Simulation summary

With r2SCAN+U, we obtain for MoInO4 in C2/c a first moment of the normalized indium partial phonon density of states of 152 cm⁻¹, a first moment of the normalized molybdenum partial phonon density of states of 257 cm⁻¹ and a first moment of the normalized oxygen partial phonon density of states of 443 cm⁻¹.

With r2SCAN, we obtain for rock-salt NaF in Fm-3m a first moment of the normalized sodium partial phonon density of states of 221 cm⁻¹ and a first moment of the normalized fluorine partial phonon density of states of 244 cm⁻¹.

With r2SCAN+U+rVV10, we obtain for Tl2MnF5·H2O in Cmcm a first moment of the normalized thallium partial phonon density of states of 50 cm⁻¹, a first moment of the normalized manganese partial phonon density of states of 300 cm⁻¹, a first moment of the normalized oxygen partial phonon density of states of 355 cm⁻¹, a first moment of the normalized hydrogen partial phonon density of states of 1689 cm⁻¹ and a first moment of the normalized fluorine partial phonon density of states of 255 cm⁻¹.

With r2SCAN+U+rVV10, we obtain for humboldtine (FeC2O4·2H2O) a first moment of the normalized iron partial phonon density of states of 199 cm⁻¹, a first moment of the normalized hydrogen partial phonon density of states of 1691 cm⁻¹, a first moment of the normalized carbon partial phonon density of states of 966 cm⁻¹ and a first moment of the normalized oxygen partial phonon density of states of 483 cm⁻¹.